DFT results

crystal & symmetry & system & theory & remark & VBM depth below vacuum [eV] \\
\hline
SnGeSe$_2$ & - & freestanding sheet & DFT (PBE) & doubtful & 4.74 \\
In$_2$TeSe & R3m & freestanding sheet, N = 2 layers & HSE06@PBE & doubtful & 5.36 \\